Within HSE, sodalite (Al3Na4Si3O12Cl) is found to have a calculated min. direct gap of 6.51 eV and a calculated band gap including spin-orbit coupling of 6.51 eV. Within HSE, OsSrCl6 (R-3m, #166) is found to have a calculated min. direct gap of 1.76 eV. Within r²SCAN, Li6NBr3 (Fm-3m) is found to have a calculated min. direct gap of 2.92 eV. Within HSE, EuB2O4Cl (P-1, #2) is found to have a calculated min. direct gap of 1.73 eV.